Simulation summary

Calculations on cleavage through a sheet of Ru on Cu sites in the (111) plane of copper in Fm-3m (ruthenium sheet concentration 9.04/nm², equivalent to 1 in every 2 primitive planar cells, neutral supercell, to be split at an interlayer distance of 2.06 Å, Ru in the still intact crystal) with r2SCAN meta-GGA yield a q_Bader(Ru) of -0.19 e, a minimum Ru-Cu distance of 2.527 Å and a dilation normal to the plane of the sheet of 0.18 Å.
Calculations on a surface Ru atom (bonded to O and 9 Ru, and to Ti of the adsorbate; 1.2 Å below the adsorbate-free surface's top heavy atom) beside intact adsorbed TiBr4 on Ru(0001)-(2×2) with 0.25 ML of O in hcp sites (adsorption density 0.99 nm⁻²) with r²SCAN on r²SCAN+rVV10 geometries (remark: partly dissociated, with a bond stretched by over 18%; at best metastable, as a reacted form is lower; a bond of the surface opens) yield a Bader charge on Ru in the ground state of 0.03 e and a Bader charge of Ru with the core hole (hole charge included) of -0.26 e.